{"compound": "InAl7N8", "space_group": "Cm", "system": "interstitial P, an ordered alloy", "method": "HSE06", "remark": "the guest may have taken a host atom's site", "nearest-neighbor P-N distance (charge state +5) [Å]": 1.66}